Calculations on a (0001) slab of Mn₆ScGe₆ (P6/mmm) with RPBE yield a work function of 4.72 eV.